Calculated properties

We ran r²SCAN+D3(BJ) on substitutional Cl on the Te site in trigonal ordered HfSSe0.5Te0.5 in P3m1, trigonal (substitution level 1/4) and found that its a is 3.706 Å, its lattice constant c is 12.43 Å, its ⟨dNN⟩ (dopant site, 3-fold coordination) is 2.644 Å and its change in average atomic volume is -1.756 %.

We ran PBE on spinel cadmium gallate and found that its a is 8.753 Å. Experimentally, it has a = 8.59 Å (spinel).